Simulation summary

- Hf-Zr-Ga compound HfZr5Ga3 (P63/mcm, #193): r²SCAN ⟨q_Bader⟩(Hf) 0.51 e, ⟨q_Bader⟩(Zr) 0.83 e, ⟨q_Bader⟩(Ga) -1.55 e
- Sr4HfP4 (P-43n): r²SCAN+rVV10 ⟨q_Bader⟩(Sr) 1.44 e, ⟨q_Bader⟩(Hf) 1.64 e, ⟨q_Bader⟩(P) -1.85 e
- cesium rubidium fluoride (Cs2Rb3F5) (C2/m, #12): r²SCAN ⟨q_Bader⟩(Cs) 0.90 e, ⟨q_Bader⟩(Rb) 0.88 e, ⟨q_Bader⟩(F) -0.88 e
- Ca3Pm2UN6 (C2/m): r²SCAN ⟨q_Bader⟩(Ca) 1.46 e, ⟨q_Bader⟩(Pm) 1.88 e, ⟨q_Bader⟩(U) 2.44 e, ⟨q_Bader⟩(N) -1.76 e
- C13H18N4S (P-1, #2): r²SCAN+rVV10 ⟨q_Bader⟩(C) 0.08 e, ⟨q_Bader⟩(H) 0.04 e, ⟨q_Bader⟩(N) -0.45 e, ⟨q_Bader⟩(S) 0.03 e
- La-Ni-Cu compound La2Ni5Cu5 (Pmmm, #47): r²SCAN ⟨q_Bader⟩(La) 1.43 e, ⟨q_Bader⟩(Ni) -0.33 e, ⟨q_Bader⟩(Cu) -0.24 e
- indium aluminum sulfide (InAlS3) (Cmc21, #36): r²SCAN+rVV10 ⟨q_Bader⟩(In) 1.34 e, ⟨q_Bader⟩(Al) 2.33 e, ⟨q_Bader⟩(S) -1.22 e
- Ba-Zn-Al compound BaZn3Al3 (P21/m, #11): r²SCAN ⟨q_Bader⟩(Ba) 1.15 e, ⟨q_Bader⟩(Zn) -0.87 e, ⟨q_Bader⟩(Al) 0.49 e